DFT results

DFT (r2SCAN) run on MnNi2 (I4/mmm) finished: E_form = -0.12 eV/atom
DFT (r2SCAN) run on Ni3AlO6 (R3) finished: calculated band gap = 0.00 eV
DFT (r2SCAN) run on AlCu10Ga5In4S20 (I-4) finished: modulus of elasticity in shear = 33 GPa, Young's modulus = 88 GPa
PBEsol+DMFT at 600 K with a fixed double counting run on Cu3Ni3PdPt (P4mm), double counting: fixed, bands: pbesol, kelvin: 600 finished: magnetic-ion character at the poorer band edge in DMFT, set to 0 if gapless or if a wide band determines the gap = 0.00 %